DFT results

When (Ca, Nb) co-doped layered hexagonal GaN with 25% Ca and 12.5% Nb on the cation sites, layers held flat (zero pressure, one Ga30Ca12Nb6N48 SQS) is calculated with r2SCAN+rVV10 (remark: not checked against measurements), the a-axis length is 3.542 angstrom and the unit-cell parameter c is 4.614 angstrom.
When zinc blende AlN co-doped with 4.17% Zn and 4.17% Ge on the cation sites (zero pressure, one Al44Zn2Ge2N48 SQS) is calculated with r2SCAN+rVV10 (remark: not checked against measurements), the a-axis length is 4.376 angstrom.
When Ruddlesden-Popper Ca5Zr4O13 (stress-free, space group Cmc21, the ideal Ruddlesden-Popper cell's axes a ≤ b) is calculated with r2SCAN+rVV10, the unit-cell dimension a is 4.017 angstrom, the lattice parameter b is 4.017 angstrom, the c-axis length is 35.739 angstrom and the V/f.u. is 288.23 Å³.
We ran LDA on B1-phase ZnO with Na occupying 8.33% and Al occupying 8.33% of cation sites (zero pressure, one Zn40Na4Al4O48 SQS) (remark: not checked against measurements) and found that its a-axis length is 4.210 angstrom.
When the perovskite phase of PbTiO3 (film, (111) orientation, 0% biaxial strain, space group No. 8 (Cm), pseudocubic axes a ≤ b ≤ c) is calculated with PBEsol (remark: not checked against measurements), the unit-cell dimension a is 3.934 angstrom, the lattice parameter b is 3.934 angstrom, the c-axis length is 4.057 angstrom, the V/f.u. is 62.76 Å³, the mean octahedron–anion–octahedron bond angle is 168.8 degrees and the maximum deviation of the cell angles from 90° is 1.7 degrees.
When zinc blende GaN co-doped with 6.25% Mg and 2.08% Mo on the cation sites (zero pressure, one Ga44Mg3MoN48 SQS) is calculated with PBEsol (remark: not checked against measurements), the a-axis length is 4.517 angstrom.
When B1-phase GaN with Zn occupying 16.7% and Ge occupying 16.7% of cation sites (zero pressure, one Ga32Zn8Ge8N48 SQS) is calculated with r²SCAN (remark: not checked against measurements), the a-axis length is 4.230 angstrom.
We ran r2SCAN+rVV10 on zinc blende AlN co-doped with 8.33% Be and 8.33% Ti on the cation sites (zero pressure, one Al40Be4Ti4N48 SQS) (remark: not checked against measurements) and found that its a-axis length is 4.357 angstrom.
We ran r²SCAN on layered hexagonal (held flat) GaN with Zn on 37.5% of the cation sites and W on 12.5% of the cation sites (stress-free, one quasi-random Ga24Zn18W6N48 cell) (remark: not checked against measurements; an electronic state is unsure) and found that its a-axis length is 3.353 angstrom and its unit-cell parameter c is 4.781 angstrom.
We ran PBEsol on planar-constrained hexagonal h-GaN with 16.7% of the cations replaced by Cr (zero pressure, one Ga40Cr8N48 SQS) (remark: not checked against measurements) and found that its a-axis length is 3.345 angstrom and its unit-cell parameter c is 4.540 angstrom.
When B1-phase AlN with Ga occupying 8.33% and Lu occupying 8.33% of cation sites (zero pressure, one Al40Ga4Lu4N48 SQS) is calculated with r²SCAN (remark: not checked against measurements), the a-axis length is 4.134 angstrom.
We ran r²SCAN on rock salt AlN with As on 2.08% of the anion sites (fully relaxed Al48N47As supercell) (remark: not checked against measurements) and found that its a-axis length is 4.072 angstrom.